Simulation summary

Within r²SCAN with HSE06 band edges, the hydrogen vacancy in tetragonal potassium borohydride is found to have a zero-phonon line for electron capture in charge state +1 of 4.15 eV, a lattice relaxation energy for electron capture by the +1 charge state of 0.97 eV, a mean phonon energy ħω for electron capture at q = +1 of 60 meV, a lower limit of the Huang-Rhys parameter for electron capture at q = +1 of 16.3, a configuration-coordinate crossing-point barrier for electron capture by the +1 charge state of 2.60 eV and a PL band maximum ħω_max for radiative capture of a CBM electron in charge state +1 of 3.18 eV.
Within r²SCAN+rVV10, BSe in P-3m1 is found to have an average volume per atom of 16.5 Å³ per atom.
Within HSE, a carbon substitutional on oxygen in Zr3O3N2 in Cm, No. 8 (2a (0.55, 0, 0.01)) (remark: further charges may be stable) is found to have a transition level (+4/+3) above E_v of 1.05 eV, a transition level (+4/+3) below E_c of 2.82 eV, a triple donor level (+3/+2) above E_v of 1.11 eV, a triple donor level (+3/+2) below E_c of 2.77 eV, a transition level (+2/-2) above E_v of 1.85 eV and a transition level (+2/-2) below E_c of 2.03 eV.
Within r²SCAN+rVV10, a (100)-oriented KLi2(OH)3 surface in P2_1/m, No. 11 (H-terminated, with O beneath) is found to have a shift of the outer H atoms toward the vacuum, relative to the slab midplane of 0.21 Å.
Within r²SCAN, a (110)-oriented intermetallic Nd2Ni2In surface in P4/mbm, No. 127 (terminated by half a plane of Nd, with 2 In beneath and, on the other side, terminated by half a plane of Nd, with Ni beneath) is found to have a mean surface excess energy per unit area of 1.23 J m-2 and a half the trace of the mean surface stress tensor (tensile positive) of 0.8 N/m.
Within r²SCAN, a (100)-oriented surface of SrTiVO5 (strontium titanium vanadium oxide) in C2/c, No. 15 (O-terminated, with O and SrTiVO beneath) is found to have a surface energy per unit area of 0.45 J m-2.
Within HSE, N on O's site next to Zr on Si's site in α-quartz SiO2 in P3221 is found to have a double donor level (+2/+1) above E_v of 1.55 eV, a double donor level (+2/+1) below E_c of 6.24 eV, a donor level (+1/0) above E_v of 1.77 eV, a donor level (+1/0) below E_c of 6.02 eV, an acceptor level (0/-1) above E_v of 3.57 eV and an acceptor level (0/-1) below E_c of 4.21 eV.
A nitrogen substitutional on sulfur in Cu2CdGeSe3S in Cm, No. 8 was studied in DD-RSH-CAM, where its acceptor level (0/-1) above E_v equals 0.85 eV and its acceptor level (0/-1) below E_c equals 0.55 eV.